DFT results

- amorphous GeSeS (atomic ratio Ge:Se:S = 26:57:17): r2SCAN+rVV10 (remark: a learned potential made the glass; this method failed its lab check; its conductivities tend to be low) thermal conductivity at 300 K from Allen-Feldman theory 0.143 W m-1 K-1, thermal diffusivity a (T = 300 K) 0.111 mm²/s
- amorphous Ta–Zr–O (20.9 at.% Ta, 9 at.% Zr and 70.1 at.% O): r2SCAN+rVV10 (remark: a learned potential made the glass; this method failed its lab check; its conductivities tend to be low) thermal conductivity at 300 K from Allen-Feldman theory 0.755 W m-1 K-1, thermal diffusivity a (T = 300 K) 0.328 mm²/s
- amorphous Hf–La–O (21.4 at.% Hf, 14.3 at.% La and 64.3 at.% O): r2SCAN+rVV10 (remark: a learned potential made the glass; this method failed its lab check; its conductivities tend to be low) thermal conductivity at 300 K from Allen-Feldman theory 0.752 W m-1 K-1, thermal diffusivity a (T = 300 K) 0.324 mm²/s
- amorphous Nb–Ta–Ti–O (22.5 at.% Nb, 4.3 at.% Ta, 2 at.% Ti and 71.1 at.% O): r2SCAN+rVV10 (remark: a learned potential made the glass; this method failed its lab check; its conductivities tend to be low) thermal conductivity at 300 K from Allen-Feldman theory 0.743 W m-1 K-1, thermal diffusivity a (T = 300 K) 0.351 mm²/s
- amorphous La–Al–Zr–O (19.8 at.% La, 13.2 at.% Al, 5.8 at.% Zr and 61.2 at.% O): r2SCAN+rVV10 (remark: a learned potential made the glass; this method failed its lab check; its conductivities tend to be low) thermal conductivity at 300 K from Allen-Feldman theory 0.790 W m-1 K-1, thermal diffusivity a (T = 300 K) 0.357 mm²/s
- amorphous Si–Al–B–O (21.4 at.% Si, 9.6 at.% Al, 4.6 at.% B and 64.3 at.% O): r2SCAN+rVV10 (remark: a learned potential made the glass; this method failed its lab check; its conductivities tend to be low) thermal conductivity at 300 K from Allen-Feldman theory 0.893 W m-1 K-1, thermal diffusivity a (T = 300 K) 0.502 mm²/s
- amorphous GeTeSe (atomic ratio Ge:Te:Se = 6:20:74): r2SCAN+rVV10 (remark: a learned potential made the glass; this method failed its lab check; its conductivities tend to be low) thermal conductivity at 300 K from Allen-Feldman theory 0.138 W m-1 K-1, thermal diffusivity a (T = 300 K) 0.110 mm²/s
- amorphous InSnSe (atomic ratio In:Sn:Se = 19:11:70): r2SCAN+rVV10 (remark: a learned potential made the glass; this method failed its lab check; its conductivities tend to be low) thermal conductivity at 300 K from Allen-Feldman theory 0.175 W m-1 K-1, thermal diffusivity a (T = 300 K) 0.127 mm²/s
- amorphous In–Al–Ga–Sn–O (14 at.% In, 10.1 at.% Al, 9.3 at.% Ga, 5.4 at.% Sn and 61.1 at.% O): r2SCAN+rVV10 (remark: a learned potential made the glass; this method failed its lab check; its conductivities tend to be low) thermal conductivity at 300 K from Allen-Feldman theory 0.825 W m-1 K-1, thermal diffusivity a (T = 300 K) 0.331 mm²/s
- amorphous Zn–In–Mg–O (38.3 at.% Zn, 6.3 at.% In, 3.9 at.% Mg and 51.6 at.% O): r2SCAN+rVV10 (remark: a learned potential made the glass; this method failed its lab check; its conductivities tend to be low) thermal conductivity at 300 K from Allen-Feldman theory 0.792 W m-1 K-1, thermal diffusivity a (T = 300 K) 0.293 mm²/s
- amorphous Al–Mg–Si–O (21.3 at.% Al, 17 at.% Mg, 4.3 at.% Si and 57.4 at.% O): r2SCAN+rVV10 (remark: a learned potential made the glass; this method failed its lab check; its conductivities tend to be low) thermal conductivity at 300 K from Allen-Feldman theory 1.40 W m-1 K-1, thermal diffusivity a (T = 300 K) 0.576 mm²/s
- amorphous Sn–In–O (27.3 at.% Sn, 7.3 at.% In and 65.5 at.% O): r2SCAN+rVV10 (remark: a learned potential made the glass; this method failed its lab check; its conductivities tend to be low) thermal conductivity at 300 K from Allen-Feldman theory 0.812 W m-1 K-1, thermal diffusivity a (T = 300 K) 0.329 mm²/s
- amorphous Al–Li–O (34.8 at.% Al, 8.7 at.% Li and 56.5 at.% O): r2SCAN+rVV10 (remark: a learned potential made the glass; this method failed its lab check; its conductivities tend to be low) thermal conductivity at 300 K from Allen-Feldman theory 1.46 W m-1 K-1, thermal diffusivity a (T = 300 K) 0.590 mm²/s
- amorphous In–Hf–Sn–O (28.1 at.% In, 8 at.% Hf, 1.9 at.% Sn and 62 at.% O): r2SCAN+rVV10 (remark: a learned potential made the glass; this method failed its lab check; its conductivities tend to be low) thermal conductivity at 300 K from Allen-Feldman theory 0.797 W m-1 K-1, thermal diffusivity a (T = 300 K) 0.323 mm²/s
- amorphous Zn–In–Ga–O (30.9 at.% Zn, 9.2 at.% In, 6 at.% Ga and 53.8 at.% O): r2SCAN+rVV10 (remark: a learned potential made the glass; this method failed its lab check; its conductivities tend to be low) thermal conductivity at 300 K from Allen-Feldman theory 0.770 W m-1 K-1, thermal diffusivity a (T = 300 K) 0.292 mm²/s
- amorphous Hf52Al48 oxynitride with 50% N: r2SCAN+rVV10 (remark: a learned potential made the glass; this method failed its lab check; its conductivities tend to be low) thermal conductivity at 300 K from Allen-Feldman theory 0.785 W m-1 K-1, thermal diffusivity a (T = 300 K) 0.325 mm²/s